Simulation summary

solid Al2(C6H11O)2Cl4 (C6H11O has SMILES [O-]C1CCCCC1), molecular crystal, space group P-1, 1 formula unit per primitive cell by PBE0-D4//rev-vdW-DF2 (remark: the same calculation in rev-vdW-DF2 missed its lab check on differences between like compounds; melting and decomposition are ignored; this method overstates metal-organics' vapor pressures, on average over tenfold) -> log10 of the vapor pressure in Pa at 25 °C -3.6, log10 of the vapor pressure in Pa at 150 °C 2.7, log10 of the vapor pressure in Pa at 200 °C 4.3, log10 of the vapor pressure in Pa at 250 °C 5.6, temperature giving 1 Torr saturation vapor pressure over the solid 406 K
bulk solid V(C<sub>5</sub>H<sub>5</sub>)<sub>2</sub>, molecular solid crystallizing in P21/c, primitive cell containing 2 formula units by PBE0-D4//rev-vdW-DF2 (remark: the same calculation in rev-vdW-DF2 missed its lab check on differences between like compounds; melting and decomposition are ignored; this method overstates metal-organics' vapor pressures, on average over tenfold; a very soft mode may overstate the entropy and pressure) -> log10 of the vapor pressure in Pa at 0 °C 1.3, log10 of the vapor pressure in Pa at 25 °C 2.4, log10 of the vapor pressure in Pa at 50 °C 3.3, log10 of the vapor pressure in Pa at 100 °C 4.8, temperature giving 1 Torr saturation vapor pressure over the solid 292 K
solid Cu2(C11H23N2O)2 (C11H23N2O has SMILES CC(C)N=C([N-]C(C)C)OC(C)(C)C), molecular crystal, space group Pbca, 4 formula units per primitive cell by rev-vdW-DF2 (remark: this method missed its lab check on differences between like compounds; melting and decomposition are ignored; this method overstates metal-organics' vapor pressures, on average over tenfold; this functional's sublimation energies depend on the pseudopotentials) -> log10 of the vapor pressure in Pa at 25 °C -7.2, log10 of the vapor pressure in Pa at 125 °C -0.3, log10 of the vapor pressure in Pa at 175 °C 2.0, log10 of the vapor pressure in Pa at 225 °C 3.8, temperature giving 1 Torr saturation vapor pressure over the solid 451 K
solid SnBr4, molecular crystal, space group P21/c, 4 formula units per primitive cell by r2SCAN+rVV10//rev-vdW-DF2 (remark: the same calculation in rev-vdW-DF2 missed its lab check on differences between like compounds; melting and decomposition are ignored) -> log10 of the vapor pressure in Pa at -25 °C 0.7, log10 of the vapor pressure in Pa at 25 °C 2.8, log10 of the vapor pressure in Pa at 75 °C 4.3, temperature giving 1 Torr saturation vapor pressure over the solid 280 K
solid Sn2(OiPr)2Cl2, molecular crystal, space group P21/c, 2 formula units per primitive cell by rev-vdW-DF2 (remark: this method missed its lab check on differences between like compounds; melting and decomposition are ignored; this method overstates metal-organics' vapor pressures, on average over tenfold; the molecule's bonding changes as it leaves the crystal; this functional's sublimation energies depend on the pseudopotentials) -> log10 of the vapor pressure in Pa at 25 °C -5.6, log10 of the vapor pressure in Pa at 125 °C 0.4, log10 of the vapor pressure in Pa at 175 °C 2.4, log10 of the vapor pressure in Pa at 225 °C 3.9, temperature giving 1 Torr saturation vapor pressure over the solid 442 K
solid In(iPr-guan)3, molecular solid crystallizing in P-1, primitive cell containing 2 formula units by PBE0-D4//rev-vdW-DF2 (remark: the same calculation in rev-vdW-DF2 missed its lab check on differences between like compounds; melting and decomposition are ignored; this method overstates metal-organics' vapor pressures, on average over tenfold) -> log10 of the vapor pressure in Pa at 25 °C -2.1, log10 of the vapor pressure in Pa at 150 °C 3.9, log10 of the vapor pressure in Pa at 200 °C 5.4, log10 of the vapor pressure in Pa at 250 °C 6.6, temperature giving 1 Torr saturation vapor pressure over the solid 376 K
solid C8H24O12Si8 (SMILES C[Si]12O[Si]3(C)O[Si]4(C)O[Si](C)(O1)O[Si]1(C)O[Si](C)(O2)O[Si](C)(O3)O[Si](C)(O4)O1), molecular solid crystallizing in R-3, primitive cell containing 1 formula unit by r2SCAN+rVV10//rev-vdW-DF2 (remark: the same calculation in rev-vdW-DF2 missed its lab check on differences between like compounds; melting and decomposition are ignored) -> log10 of the vapor pressure in Pa at 25 °C -10.7, log10 of the vapor pressure in Pa at 250 °C 0.6, log10 of the vapor pressure in Pa at 300 °C 1.9, log10 of the vapor pressure in Pa at 350 °C 3.0, temperature giving 1 Torr saturation vapor pressure over the solid 582 K
solid phase of Mn(CO)5H, molecular crystal in the C2/c structure, primitive cell of 4 formula units by r2SCAN+rVV10//rev-vdW-DF2 (remark: the same calculation in rev-vdW-DF2 missed its lab check on differences between like compounds; melting and decomposition are ignored) -> log10 of the vapor pressure in Pa at -100 °C -4.1, log10 of the vapor pressure in Pa at -50 °C 0.2, log10 of the vapor pressure in Pa at 0 °C 2.9, log10 of the vapor pressure in Pa at 25 °C 3.9, temperature giving 1 Torr saturation vapor pressure over the solid 257 K
solid C4H16B2N2 (SMILES C[N+]1(C)[BH2-][N+](C)(C)[BH2-]1), molecular solid crystallizing in P-1, primitive cell containing 1 formula unit by PBE0-D4//rev-vdW-DF2 (remark: the same calculation in rev-vdW-DF2 missed its lab check on differences between like compounds; melting and decomposition are ignored) -> log10 of the vapor pressure in Pa at -25 °C 2.4, log10 of the vapor pressure in Pa at 25 °C 4.4, log10 of the vapor pressure in Pa at 75 °C 5.9, temperature giving 1 Torr saturation vapor pressure over the solid 243 K
solid Zn(tBu)2, molecular solid, orthorhombic Pnma, 4 formula units per unit cell by r2SCAN-D4//rev-vdW-DF2 (remark: the same calculation in rev-vdW-DF2 missed its lab check on differences between like compounds; melting and decomposition are ignored; this method overstates metal-organics' vapor pressures, on average over tenfold; a very soft mode may overstate the entropy and pressure) -> log10 of the vapor pressure in Pa at -25 °C 0.8, log10 of the vapor pressure in Pa at 25 °C 3.2, log10 of the vapor pressure in Pa at 75 °C 4.9, temperature giving 1 Torr saturation vapor pressure over the solid 274 K
solid Cu(C15H21N2)2 (C15H21N2 has SMILES CN=C(C=C(C)[N-]CC(C)C)c1ccccc1), molecular solid crystallizing in C2/c, primitive cell containing 2 formula units by r2SCAN-D4//rev-vdW-DF2 (remark: the same calculation in rev-vdW-DF2 missed its lab check on differences between like compounds; melting and decomposition are ignored; this method overstates metal-organics' vapor pressures, on average over tenfold) -> log10 of the vapor pressure in Pa at 25 °C -6.0, log10 of the vapor pressure in Pa at 150 °C 2.1, log10 of the vapor pressure in Pa at 200 °C 4.1, log10 of the vapor pressure in Pa at 250 °C 5.7, temperature giving 1 Torr saturation vapor pressure over the solid 424 K
solid Cu2(C10H19N2)2 (C10H19N2 has SMILES CC(C)(C)N=C1CCC(C)(C)[N-]1), molecular crystal, space group P21/c, 2 formula units per primitive cell by PBE0-D4//rev-vdW-DF2 (remark: the same calculation in rev-vdW-DF2 missed its lab check on differences between like compounds; melting and decomposition are ignored; this method overstates metal-organics' vapor pressures, on average over tenfold; a very soft mode may overstate the entropy and pressure) -> log10 of the vapor pressure in Pa at 25 °C -5.5, log10 of the vapor pressure in Pa at 200 °C 3.0, log10 of the vapor pressure in Pa at 250 °C 4.3, log10 of the vapor pressure in Pa at 300 °C 5.4, temperature giving 1 Torr saturation vapor pressure over the solid 447 K